DFT results

formula	symmetry	theory	refractive index n (PBEsol)	PBEsol-calculated refractive-index anisotropy Δn	measured
In2S3	#167	PBEsol, on the structure from r2SCAN+rVV10, of the electrons alone, at long wavelengths	3.090	0.017	In2S3 (γ, P-3m1): refractive index 2.84 (300 K, Sb-doped)
Sr2SnSe3	#44	PBEsol, on the structure from r2SCAN+rVV10, of the electrons alone, at long wavelengths	2.828	0.276	-
LaBr4O2(ClO2)	#2	PBEsol, on the structure from r2SCAN+rVV10, of the electrons alone, at long wavelengths	2.180	0.909	-